Computed values

Crystal, Symmetry, Method, Remark, Net magnetic moment [μB per atom]
RhVS4, P41, r2SCAN+rVV10, -, 0.00
Sc8MnRh7, Pm-3m, r2SCAN, -, 0.24
Sr3Y2Si3, P21/c, r2SCAN, the magnetic order is undecided, 0.01
Fr4MnCl6, R-3c, r2SCAN+U+rVV10, the magnetic order is undecided, 0.00
Fe4CoB3, I4/mcm, r2SCAN, -, 1.36
ordered Hf0.5Ti0.5Mn, Fm-3m, r2SCAN, -, 0.89
Sr2VO4F, Pna21, r2SCAN, -, 0.00
Cs4WS5, P21, r2SCAN, -, 0.00
Al2GeO5, Pmmn, HSE06, -, 0.00
Sc5Hf5Si6, Amm2, r2SCAN, -, 0.00
HfTi3O5, Cm, r2SCAN+U, -, 0.06
Hf2CuSi3, P21/m, r2SCAN, -, 0.00